{"formula": "orthorhombic cesium gold manganese telluride CsAuMnTe2", "sg": "Cmme, No. 67", "xc": "MACE-MPA-0 (machine-learned potential)", "remark": "not the ground state", "bulk modulus K [GPa]": 16}